Calculated properties

Compound, Space group, System, Method, Calculated minimum direct band gap [eV]
NaMgP, P63mc, +0.75% biaxial strain in the (0001) plane, HSE06@PBE, 1.692
O9Pb3SnTi2, No. 6, -1.6% uniaxial strain along [010], GGA-PBE, 2.029